Calculated properties

[HSE06+D3] SO₂ (space group Aea2, no. 41), P = 0.5 GPa: calculated energy gap = 4.39 eV
[LDA] Na3TaSe3Te (space group Cmc21): hole effective mass (harmonic mean over directions) = 0.635 m_e